With r2SCAN with HSE06 band edges, we obtain for a substitutional manganese dopant (Mn(Si)) in diamond cubic elemental silicon (remark: less sure for a partly filled d or f shell; this method missed its lab check) a (0/+) level relative to the valence band maximum of 0.30 eV, a (0/+) level's depth below the conduction band minimum of 0.84 eV, a (−/0) level relative to the valence band maximum of 0.83 eV and a (−/0) level's depth below the conduction band minimum of 0.31 eV. When Si (Fd-3m) is measured, the defect level above the valence band is 0.34 eV (for Mn, donor 0/+, substitutional), the defect level below the conduction band is 0.43 eV (for Mn, donor) and the defect level below the conduction band is 0.43 eV (for Mn, acceptor, 0/-, substitutional).

Calculations on the argon interstitial (Ar(i)) in o-hafnium dioxide in Pca21 with r2SCAN with HSE06 band edges (remark: the carriers may be the host's own; a lower state may be missing; a charge may not be stable; the host's gap may be too narrow; the carriers probably lie mostly on the host's atoms) yield a (−/0) level relative to the valence band maximum of 4.99 eV, a (−/0) level's depth below the conduction band minimum of 1.10 eV, a (2−/−) level relative to the valence band maximum of 5.02 eV and a (2−/−) level's depth below the conduction band minimum of 1.06 eV.

Calculations on Ru interstitial in hydrogenated amorphous silicon carbonitride (a-SiCN:H, 39 at.% H) (average of the lowest-energy sites of the cells) with DD-PBE0 on r2SCAN geometries (remark: not checked against measurements; the glass is a bond-switching model; charge or spin leaves the guest in some cells; an electronic state is unsure; inside a band) yield a (2+/3+) level relative to the valence band maximum of -0.32 eV.

With r2SCAN with HSE06 band edges, we obtain for an iron dopant on a zirconium site (Fe(Zr)) in monoclinic zirconium oxide in P21/c (remark: less sure for a partly filled d or f shell; a charge may not be stable; the host's gap may be too narrow; this method missed its lab check) a (0/+) level relative to the valence band maximum of 1.16 eV, a (0/+) level's depth below the conduction band minimum of 4.05 eV, a (−/0) level relative to the valence band maximum of 1.29 eV and a (−/0) level's depth below the conduction band minimum of 3.92 eV.

With r2SCAN+rVV10 with spin–orbit coupling, we obtain for W-site Co paired with a neighbouring Se vacancy in free-standing ML 2H-WSe2 (remark: such values missed their lab check) a (0/+) level relative to the valence band maximum of -0.03 eV, a (0/+) level's depth below the conduction band minimum of 1.44 eV, a position of the +1/0 defect transition level relative to E_vac of -5.12 eV, a (−/0) level relative to the valence band maximum of 0.85 eV, a (−/0) level's depth below the conduction band minimum of 0.56 eV and a position of the 0/-1 defect transition level relative to E_vac of -4.24 eV.

Calculations on a silicon–vacancy defect pair (Si(N)–V(N)) in β-trisilicon tetranitride (on N bonded to 3 Si at 1.74 Å on average and N bonded to 3 Si at 1.74 Å on average, magnetization 0 μB per cell at charge -2 and 1 μB per cell at charge -3) with HISS (remark: this method missed its lab check) yield a (3−/2−) level relative to the valence band maximum of 6.15 eV and a (3−/2−) level's depth below the conduction band minimum of 0.47 eV.

With HSE06, we obtain for a fluorine–oxygen defect pair (F(C)–O(i)) in 4H-carborundum (lowest formation energy configuration for each q) (remark: not checked against measurements) a (0/+) level relative to the valence band maximum of 2.78 eV, a pressure coefficient of the (+1/0) transition level relative to the valence band maximum of 5 meV/GPa and a linear pressure coefficient of E_CBM − ε(+1/0) of -2 meV/GPa.

Calculations on a pair of N-on-S defects facing each other across a suspended 2H-MoS2 monolayer with HSE06 (remark: such values missed their lab check) yield a (−/0) level relative to the valence band maximum of 1.88 eV, a (−/0) level's depth below the conduction band minimum of 0.34 eV and a position of the 0/-1 defect transition level relative to E_vac of -4.49 eV.

With DD-RSH-CAM + a hydrogenic model with r2SCAN's band mass, we obtain for interstitial K in zinc-blende GeSi in F-43m (remark: a lower state may be missing; this method missed its lab check) a (0/+) level relative to the valence band maximum of 0.99 eV and a (0/+) level's depth below the conduction band minimum of 0.02 eV.

Calculations on Cu substituting for W in free-standing monolayer 2H-WS2 with r2SCAN+rVV10 with spin–orbit coupling (remark: such values missed their lab check) yield a (0/+) level relative to the valence band maximum of 0.00 eV, a (0/+) level's depth below the conduction band minimum of 1.71 eV, a position of the +1/0 defect transition level relative to E_vac of -5.72 eV, a (−/0) level relative to the valence band maximum of 1.01 eV, a (−/0) level's depth below the conduction band minimum of 0.70 eV and a position of the 0/-1 defect transition level relative to E_vac of -4.71 eV.

With r2SCAN+rVV10 with spin–orbit coupling, we obtain for a divacancy on the selenium sublattice within a single atomic plane of free-standing puckered SnSe (monolayer) (remark: such values missed their lab check) a (0/+) level relative to the valence band maximum of 0.33 eV, a (0/+) level's depth below the conduction band minimum of 0.97 eV and a position of the +1/0 defect transition level relative to E_vac of -4.31 eV.

With rev-vdW-DF2, we obtain for Mo substituting for Te in free-standing monolayer 2H-MoTe2 (remark: such values missed their lab check) a (+/2+) level relative to the valence band maximum of -0.43 eV, a (+/2+) level's depth below the conduction band minimum of 1.54 eV, a position of the +2/+1 defect transition level relative to E_vac of -5.51 eV, a (0/+) level relative to the valence band maximum of 0.05 eV, a (0/+) level's depth below the conduction band minimum of 1.06 eV and a position of the +1/0 defect transition level relative to E_vac of -5.03 eV.

With DD-r2SCAN, we obtain for a beryllium dopant on a silicon site (Be(Si)) in α-quartz silicon(IV) oxide in P3221 (total spin moment of 0 μB in the 0 charge state and 1 μB in the -1 charge state) (remark: the spin is unsure) a (−/0) level relative to the valence band maximum of 3.75 eV and a (−/0) level's depth below the conduction band minimum of 6.84 eV.